Calculated properties

Calculations on rhombohedral Ag2Li2Ta3NbO12 in R3, no. 146 (under biaxial strain of +0.8% in the (0001) plane) with DFT-PBEsol yield an out-of-plane strain normal to (0001) of -0.610 %.
With DFT-r2SCAN, we obtain for trigonal Au3Cu3Sn5Bi in P3m1, no. 156 (under biaxial strain of +1.6% in the (0001) plane) an out-of-plane strain normal to (0001) of -1.051 %.
Calculations on Al2PAs in R3m (-2.4% biaxial strain in the (0001) plane) with DFT-PBEsol yield an out-of-plane strain normal to (0001) of 1.372 %.
Calculations on KSrCO3F in P-6m2 (-1% biaxial strain in the (0001) plane) with DFT-PBE yield an out-of-plane strain normal to (0001) of 0.394 %.
With DFT-r2SCAN, we obtain for klockmannite copper monoselenide in P6_3/mmc, no. 194 (under biaxial strain of +1.5% in the (0001) plane) an out-of-plane strain normal to (0001) of -0.555 %.
With DFT-PBEsol, we obtain for kappa-Hf9W4S (under biaxial strain of +2% in the (0001) plane) an out-of-plane strain normal to (0001) of -1.569 %.
Calculations on rhombohedral ordered AlP0.2As0.8 in R3m, no. 160 (under biaxial strain of +2% in the (0001) plane) with DFT-PBE yield an out-of-plane strain normal to (0001) of -0.948 %.
With DFT-PBEsol, we obtain for rhombohedral InSbNi2O6 in R3, no. 146 (under biaxial strain of +1% in the (0001) plane) an out-of-plane strain normal to (0001) of -1.141 %.
With DFT-PBE, we obtain for rhombohedral Hf2Zr5N7 in R-3m, no. 166 (under biaxial strain of -1.5% in the (0001) plane) an out-of-plane strain normal to (0001) of 1.293 %.
Calculations on rhombohedral PbSnSTe in R3m, no. 160 (under biaxial strain of -1.5% in the (0001) plane) with DFT-PBEsol yield an out-of-plane strain normal to (0001) of 1.626 %.
With DFT-PBEsol, we obtain for rhombohedral ordered Sn0.5Ge0.5Te in R3m, no. 160 (under biaxial strain of +1% in the (0001) plane) an out-of-plane strain normal to (0001) of -1.029 %.
Calculations on Na3H6TaO7 in R3 (+1.6% biaxial strain in the (0001) plane) with DFT-PBE yield an out-of-plane strain normal to (0001) of -0.697 %.
Calculations on InGaAsSb in R3m (-1.5% biaxial strain in the (0001) plane) with DFT-PBE yield an out-of-plane strain normal to (0001) of 0.864 %.
Calculations on rhombohedral LiAgNb2O6 in R3, no. 146 (under biaxial strain of +2.4% in the (0001) plane) with DFT-PBE yield an out-of-plane strain normal to (0001) of -2.144 %.
Calculations on hexagonal ordered W0.5Mo0.5C in P6_3/mmc, no. 194 (under biaxial strain of +0.75% in the (0001) plane) with DFT-PBEsol yield an out-of-plane strain normal to (0001) of -0.331 %.
Calculations on trigonal In3P2As in P3m1, no. 156 (under biaxial strain of -0.75% in the (0001) plane) with DFT (LDA) yield an out-of-plane strain normal to (0001) of 0.471 %.
Calculations on trigonal ordered Si0.5Sn0.5 in P3m1, no. 156 (under biaxial strain of -1% in the (0001) plane) with DFT-PBE yield an out-of-plane strain normal to (0001) of 0.388 %.
With DFT-PBE, we obtain for HfTiC in R3m (+1% biaxial strain in the (0001) plane) an out-of-plane strain normal to (0001) of -0.576 %.
With PBE+D3(BJ), we obtain for trigonal InGaSeTe in P-3m1, no. 164 (under biaxial strain of +1% in the (0001) plane) an out-of-plane strain normal to (0001) of -0.624 %.
With DFT-PBEsol, we obtain for rhombohedral GST124 in R-3m, no. 166 (under biaxial strain of -2.4% in the (0001) plane) an out-of-plane strain normal to (0001) of 3.216 %.
With DFT-PBEsol, we obtain for trigonal Cr2NbMoN4 in P3m1, no. 156 (under biaxial strain of +0.5% in the (0001) plane) an out-of-plane strain normal to (0001) of -0.237 %.
With PBE+D3(BJ), we obtain for rhombohedral tungsten disulphide (under biaxial strain of -2.4% in the (0001) plane) an out-of-plane strain normal to (0001) of 1.220 %.
Calculations on hexagonal ordered W0.125Mo0.875N in P-6m2, no. 187 (under biaxial strain of +1.6% in the (0001) plane) with DFT-PBE yield an out-of-plane strain normal to (0001) of -0.862 %.
With rev-vdW-DF2, we obtain for PbSiSe3 in R3m (+1.6% biaxial strain in the (0001) plane) an out-of-plane strain normal to (0001) of -4.607 %.